Nb6InSb (211) (Pm-3, cubic) by DFT-r2SCAN -> specific surface energy 1.9 J m⁻²
PrNdW2N6 (R3), (02-21) surface by DFT-r2SCAN -> specific surface energy 1.5 J m⁻²
bismuth disulfide (311) (C2/m, monoclinic) by r2SCAN+rVV10 -> specific surface energy 0.5 J m⁻²
NaPb4LaSe6 (001) (I41/amd, tetragonal) by DFT-r2SCAN -> specific surface energy 0.3 J m⁻²
ScPd5As (112) (P4/mmm, tetragonal) by DFT-r2SCAN -> specific surface energy 1.4 J m⁻²
RhGa3 (212) (P42/mnm, tetragonal) by DFT-r2SCAN -> specific surface energy 1.0 J m⁻²
β-sulfur(VI) oxide (20-1) (P21/c, monoclinic) by r2SCAN+rVV10 -> specific surface energy 0.1 J m⁻²
Y6Bi5Te7 (061) (C222, orthorhombic) by r2SCAN+rVV10 -> specific surface energy 0.6 J m⁻²
Ba3Ir2O9 (11-20) (P-6m2, hexagonal) by DFT-r2SCAN -> specific surface energy 0.7 J m⁻²
In4AlN5 (100) (Cmc21, orthorhombic) by r2SCAN+rVV10 -> specific surface energy 1.9 J m⁻²
TaMoN2 (10-10) (P-6m2, hexagonal) by DFT-r2SCAN -> specific surface energy 1.7 J m⁻²
Zr2Al5Si (012) (P21/m, monoclinic) by DFT-r2SCAN -> specific surface energy 1.6 J m⁻²